First-principles data

[r²SCAN] rhombohedral Sc2HfTaRu4 (space group R-3m): B_0 = 200 GPa
[r2SCAN+U] monoclinic V4O9 (space group C2/m): B_0 = 77 GPa
[r²SCAN] tetragonal Fe4CoAs4 (space group I4/m): B_0 = 84 GPa
[r²SCAN] Li3InSiTeSe4 (space group P21): B_0 = 29 GPa
[r²SCAN] orthorhombic ordered Sr0.5Ca0.5Er3Ir7Si7 (space group Pmm2): B_0 = 175 GPa
[r²SCAN] monoclinic Sr7EuMg8O16 (space group Pm): B_0 = 112 GPa
[r2SCAN+rVV10] orthorhombic La3GeTe2 (space group Fddd): B_0 = 59 GPa
[r²SCAN] monoclinic LiZn8GaSe2S8 (space group P2_1): B_0 = 68 GPa
[r²SCAN] FeB-type YNi (space group Pnma): B_0 = 82 GPa
[r²SCAN] tetragonal CsZr2N3 (space group I4/mmm): B_0 = 147 GPa
[r²SCAN] trigonal Ti2Mo6Al (space group P-3m1): B_0 = 194 GPa
[r²SCAN] CsLaRu4As4 (space group Cmmm): B_0 = 85 GPa
[r²SCAN] La16Au23Al7SiI (space group P1): B_0 = 76 GPa
[r²SCAN] tetragonal LiMgTaO4 (space group P4_122): B_0 = 120 GPa
[r²SCAN] monoclinic Ti3GeSi5 (space group C2): B_0 = 146 GPa
[r²SCAN] monoclinic Ti11Ge4N18 (space group C2/m): B_0 = 112 GPa